Formula, Space group, System, Method, Remark, Result
Mg11Ni2Mn7Ge10O40, "R-3m, #166", -, r²SCANh, -, calculated minimum direct band gap 2.18 eV; volumetric mass density 4.91 g/cm³; formation energy with respect to competing phases 10 meV/atom
MnGeTeO6, "Pna21, #33", -, r²SCAN+U+rVV10, -, ΔEf -1.50 eV per atom
TaFeB, "P-62m, #189", -, r²SCAN, -, volumetric mass density 12.49 g/cm³; formation energy with respect to competing phases 32 meV/atom; cohesion energy 6.84 eV per atom; Fermi-level density of states 0.39 per eV per atom
Li2(OH)Cl, "Pnma, #62", -, the RPA on the bulk modulus (on r²SCAN's orbitals), -, RPA bulk modulus 26 GPa
Bi2Ge2S5, "P21/m, #11", -, r²SCAN+rVV10, -, total magnetic moment per atom 0.00 Bohr magnetons per atom
Y2RuO6, "C2/c, #15", -, r²SCAN, -, calculated VBM–CBM gap 0.94 eV
Co3Ag3Sb4, "P1, #1", -, r²SCAN+rVV10, -, volumetric mass density 9.15 g/cm³; formation energy with respect to competing phases 95 meV/atom; cohesion energy 3.55 eV per atom; Fermi-level density of states 0.39 per eV per atom
Ca5P3, "P63/mcm, #193", -, r²SCAN+rVV10, the magnetic order is undecided, total magnetic moment per atom 0.12 Bohr magnetons per atom
GaVO2, "R-3m, #166", -, "r²SCAN+DMFT at 600 K, paramagnetic", -, maximum DMFT instantaneous local moment √⟨m_z²⟩ 2.00 μ_B; largest dynamically screened local magnetic moment along a single axis in the paramagnetic phase (DMFT) 1.47 μ_B; DMFT gap in the paramagnetic phase 0.0 eV
TaO, Pm-3m, -, r²SCAN, -, ΔEf -2.16 eV per atom
BaLu2S4, Pnma, (101) surface, r²SCAN, -, surface energy γ 0.79 J/m²
Ba4Sm4Zn2Ni2Mn2Fe2O21, "P-4m2, #115", transition: Néel, r²SCAN fit to orders, -, T_N^MF (total-energy mapping) 554 K; Curie–Weiss temperature ΘCW from exchange parameters fitted to magnetic orderings -351 K
Fe2MoO6, C2/c, -, r²SCAN+U, -, maximum atomic magnetic moment μ_max 3.85 μ_B; saturation magnetisation μ_0M_s 0.00 T; E(lowest non-FM order) − E(FM) -121.6 meV per magnetic atom
Y2Co2Pd, I4/mmm, -, GGA-PBEsol, -, shear modulus 25 GPa; elastic modulus 68 GPa
Ir2OS3, P1, -, r²SCAN+rVV10, -, total magnetic moment per atom 0.00 Bohr magnetons per atom
Ca2RhO5, "Pnma, #62", -, r²SCAN, -, calculated minimum direct band gap 0.76 eV
Na9ZnMn2O3F9, "R3m, #160", -, r²SCAN+U, -, total magnetic moment per atom 0.00 Bohr magnetons per atom
V33Cr3B16As6, "I4, #79", "(001) surface, no spin", r²SCAN, -, surface energy γ 2.41 J/m²
SrPb(SeO4)2, "I-4, #82", (100) surface, r²SCAN, -, surface energy γ 0.82 J/m²
TaMo2N3, "Pmn21, #31", no spin, r²SCAN, -, ΔEf -0.77 eV per atom
Nb3CrGaN, "P213, #198", -, r²SCAN, -, volumetric mass density 7.96 g/cm³; formation energy with respect to competing phases 65 meV/atom; cohesion energy 5.68 eV per atom; Fermi-level density of states 0.32 per eV per atom
Th2COTe, "P3m1, #156", -, r²SCAN+rVV10, -, ΔEf -2.00 eV per atom
SrCa2LaNiFeNb2O12, "Cc, #9", -, r²SCAN, -, average volume per atom 12.3 Å³/atom
Nb3SbS6, "P-6m2, #187", -, r²SCAN+rVV10, -, total magnetic moment per atom 0.00 Bohr magnetons per atom